Simulation summary

hybrid DFT (HSE06) gives Se_{O} in monoclinic ZrO2 (charge -1, spin 1/2, on the O site with 3 Zr at a mean 2.09 Å, about C1 symmetry, nucleus: Se with 4 Zr at 2.48 to 2.96 Å and 3 O at 2.68 to 2.79 Å, part of the defect, 2.49 Å from the atom with the most spin) (remark: the isotropic part lacks core polarization; in a test radical the isotropic part was over 25% off the all-electron value) a selenium-77 hyperfine interaction tensor eigenvalue closest to zero of -20.5 MHz, an intermediate-magnitude principal value of the ⁷⁷Se hyperfine tensor of -21.8 MHz and a selenium-77 hyperfine interaction tensor eigenvalue with the largest absolute value of -26.0 MHz.